Calculated properties

| Crystal | Space group | System | Functional | Remark | Result |
|---|---|---|---|---|---|
| cubic titanium mononitride | Fm-3m | beryllium impurity atoms dissolved, Δμ_i ≤ 0 and vacancy E_f ≥ 0 as the only bounds on the rich limits, no limits from other compounds | DFT (r2SCAN) | not checked against measurements | equilibrium activation energy for diffusion by the interstitial mechanism, relative to its most stable site (Ti-rich limit) 4.23 eV; equilibrium activation energy for diffusion by the interstitial mechanism, relative to its most stable site (N-rich limit) 6.44 eV |
| MoSi2 | I4/mmm | dissolved Be, rich limits set by the pure elements or spontaneous vacancies, ignoring other compounds | PBEsol on r2SCAN geometries | not checked against measurements; may not be converged with the cell's size; this route is in doubt | equilibrium activation energy for diffusion by the interstitial mechanism, relative to its most stable site (Mo-rich limit) 5.24 eV; equilibrium activation energy for diffusion by the interstitial mechanism, relative to its most stable site (Si-rich limit) 4.34 eV |
| orthorhombic molybdenum hemicarbide | Pbcn | magnesium impurity atoms dissolved, Δμ_i ≤ 0 and vacancy E_f ≥ 0 as the only bounds on the rich limits, no limits from other compounds | optB86b-vdW on r2SCAN geometries | not checked against measurements | equilibrium activation energy for diffusion by the interstitial mechanism, relative to its most stable site (Mo-rich limit) 5.57 eV; equilibrium activation energy for diffusion by the interstitial mechanism, relative to its most stable site (C-rich limit) 5.85 eV |
| tetragonal Nb4N3 | I4/mmm | vanadium impurity atoms dissolved, Δμ_i ≤ 0 and vacancy E_f ≥ 0 as the only bounds on the rich limits, no limits from other compounds | DFT (r2SCAN) | not checked against measurements | equilibrium activation energy for diffusion by the interstitial mechanism, relative to its most stable site (Nb-rich limit) 7.70 eV; equilibrium activation energy for diffusion by the interstitial mechanism, relative to its most stable site (N-rich limit) 9.32 eV |